Compound, Theory, Remark, Result
hcp Ca, PBEsol + Boltzmann transport, -, phonon-limited electrical resistivity along a at 295 K 9.03 μΩ-cm; electron-phonon resistivity at 295 K along [001] 7.42 μΩ-cm; directionally averaged electron-phonon resistivity at 295 K 8.42 μΩ-cm
rock-salt ScAs, PBEsol + Boltzmann transport with electron-phonon scattering, the same calculation in r2SCAN missed its lab check, "ρph(295 K) 14.0 μΩ-cm; carrier mean free path of the electrons at 295 K, as the ρλ product over the electron-phonon resistivity 26.4 nm"